First-principles data

## Cs3 K1 O4 S1 Te1 (#160)
HSE06 results
calculated band gap: 2.98 eV

## La12AgTa3O28 (P2/m)
r²SCANh results
calculated band gap: 1.32 eV

## InGaTe2 (P-3m1)
HSE06 results
calculated band gap: 0.87 eV

## B5 Ba10 Cu1 N12 (#12)
HSE06 with spin-orbit coupling results
calculated band gap: 2.12 eV

## Ba1 Ce1 O6 (#200)
HSE06 results
calculated band gap: 2.38 eV

## Br2 Hg3 Te2 (#199)
r²SCAN+rVV10 results
calculated band gap: 1.93 eV
measured: band gap 2.7 eV (cubic)

## RbY3(CN2)5 (Pnna)
HSE06 results
calculated band gap: 4.87 eV

## 1T-HfSe2
HSE06 results
calculated band gap: 1.20 eV
measured: band gap 1.13 eV

## Hg1 In1 Li1 S6 Zn3 (#6)
HSE06 results
calculated band gap: 2.48 eV

## Ag1 Ge22 Mg1 O46 (#2)
r²SCANh results
calculated band gap: 1.96 eV

## Ag16 Ga1 Gd1 In14 S16 Se16 (#1)
HSE06 results
calculated band gap: 1.37 eV

## Ba1 O9 Pb1 Si3 (#188)
r2SCAN results
calculated band gap: 3.06 eV

## SrCa3Lu8O16 (Pm)
HSE06 results
calculated band gap: 5.34 eV

## Fe1 Ni1 Si4 (#123)
r2SCAN results
calculated band gap: 0.00 eV

## Ir2 Si1 (#62)
HSE06 results
calculated band gap: 0.00 eV

## C1 Zr3 (#164)
r²SCAN+rVV10 results
calculated band gap: 0.00 eV